Computed values

At the transition-state theory on rev-vdW-DF2//r2SCAN+rVV10 level, the reaction O-[C3H9Si]* + LaCp3 → O-La(C5H5)2* + [C3H9Si]C5H5 (LaCp3 = tris(cyclopentadienyl)lanthanum) at a full inhibitor layer of (dimethylamino)trimethylsilane (bound by SiMe3(NMe2) + H* → SiC3H9* + C2H7N; 2.5 per nm²), less one molecule per cell, on a-HfO2 with a surface OH coverage of 6.7 per nm² (lateral cell area 1.19 nm², under 10 Pa of gas) (remark: not checked against measurements; a spectator ligand has slipped on or left its metal; one patch of a glass that a learned potential made; with estimated vibrations) shows a log10 of the net rate per site in s⁻¹, ignoring competing reactions (150 °C) of -19.8, a log10 of the net rate per site in s⁻¹, ignoring competing reactions (250 °C) of -16.5 and a log10 of the net rate per site in s⁻¹, ignoring competing reactions (350 °C) of -14.2. At the r2SCAN+rVV10 level, the reaction [C2H5S]* + Ru(tmm)(CO)3 → [C2H5S]Ru(tmm)(CO)2* + CO (Ru(tmm)(CO)3 = tricarbonyl(trimethylenemethane)ruthenium) at a full inhibitor layer of diethyl disulfide (bound by Et2S2 → 2 C2H5S*; 2.8 per nm²) on bare TiN(100) (1.78 nm² cell) (remark: not checked against measurements; a higher saddle may lie on the way; from a constrained structure, not a true saddle) shows a transition-state energy (relative to the separated reactants) of 2.01 eV. According to transition-state theory on r2SCAN+rVV10, the reaction C6H6N* + NH3 → aniline + NH2* at a full inhibitor layer of aniline (bound by aniline → C6H6N* + ½ H2; 2.7 per nm²) on clean W(110) (lateral cell area 1.48 nm², under 10 Pa of gas) (remark: this method missed its lab check on layers' densities and losses; includes a rearrangement of the surface) has a Arrhenius activation energy of the reaction from the adsorbed state (250 °C) of 0.62 eV, a log10 of the prefactor of the reaction from the adsorbed state in s⁻¹ (250 °C) of 12.6 and a log10 of the rate constant of the reaction from the adsorbed state in s⁻¹ (250 °C) of 6.6. According to transition-state theory on r2SCAN+rVV10, Mo(C6H6)2 adsorbed on a full inhibitor layer of acetylacetone (enol) (bound by Hacac + NH2* → C5H7O2* + NH3; 3.4 per nm²), less one molecule per cell, on amorphous Si3N4 film surface with NH2 and NH site densities of 4.3 and 4.3 nm⁻², respectively (surface cell area 1.16 nm²) (remark: not checked against measurements; a structure isn't fully relaxed; one patch of a glass that a learned potential made; the slab has a lower form; with estimated vibrations) has a Arrhenius activation energy of molecular desorption (250 °C) of 0.58 eV, a log10 of the prefactor of molecular desorption in s⁻¹ (250 °C) of 16.4, a log10 of the rate constant of molecular desorption in s⁻¹ (150 °C) of 9.5, a log10 of the rate constant of molecular desorption in s⁻¹ (250 °C) of 10.9 and a log10 of the rate constant of molecular desorption in s⁻¹ (350 °C) of 11.8. According to transition-state theory on optB88-vdW//r2SCAN+rVV10, MoCl5 adsorbed on a full inhibitor layer of (dimethylamino)dimethyl(octyl)silane (bound by SiMe2(nOct)(NMe2) + H* → SiC10H23* + C2H7N; 2.8 per nm²), less one molecule per cell, on a-SiO2 with a surface OH coverage of 4.1 per nm² (lateral cell area 1.45 nm², under 10 Pa of gas) (remark: not checked against measurements; a better pose may have been missed; one patch of a glass that a learned potential made; the reference layer relaxed to a lower form; the slab has a lower form; with estimated vibrations) has a log10 of the equilibrium fractional coverage by the intact molecule, ignoring reactions (400 °C) of -6.9. According to r2SCAN+rVV10, the reaction O-H* + HfCp2Me2 → O-Hf(C5H5)2Me* + CH4 (HfCp2Me2 = bis(cyclopentadienyl)dimethylhafnium) on wurtzite-type CoO(0001) surface with a bridging OH coverage of 5.7 nm⁻² (model of the native oxide of Co) (surface cell area 1.40 nm²) (remark: not checked against measurements) has a reaction energy (from the separated reactants to the adsorbed products) of -2.10 eV, a reaction energy (from the separated reactants to the separated products) of -1.74 eV, a reaction energy (from the separated reactants to the separated products, with the surface annealed) of -2.44 eV and a desorption energy of the gaseous product of 0.37 eV. According to transition-state theory on r2SCAN+rVV10, the reaction Mo(CO)6 → Mo(CO)5* + CO* at a full inhibitor layer of 2,2,6,6-tetramethyl-3,5-heptanedione (enol) (bound by Hthd → C11H19O2* + ½ H2; 1.3 per nm²) on bare Mo(110) (1.54 nm² cell, gas at 10 Pa) (remark: not checked against measurements; from a constrained structure, not a true saddle; the rate leaves out the wait in a deeper state, so may be far too fast; the top may be a constrained point on the way into the layer; with estimated vibrations) has a log10 of the net rate per site in s⁻¹, ignoring competing reactions (150 °C) of 2.7, a log10 of the net rate per site in s⁻¹, ignoring competing reactions (250 °C) of 1.6 and a log10 of the net rate per site in s⁻¹, ignoring competing reactions (350 °C) of 0.9. According to r2SCAN+rVV10, the reaction HfCp(OMe)3 → Hf(C5H5)(OMe)2* + OMe* (HfCp(OMe)3 = (cyclopentadienyl)trimethoxohafnium) at a full inhibitor layer of acetylacetone (enol) (bound by Hacac → C5H7O2* + ½ H2; 2.7 per nm²), less one molecule per cell, on bare Cu(111) (1.48 nm² cell) (remark: not checked against measurements; the inhibitors move aside, over an unknown barrier) has a reaction energy (from the separated reactants to the adsorbed products) of -0.41 eV.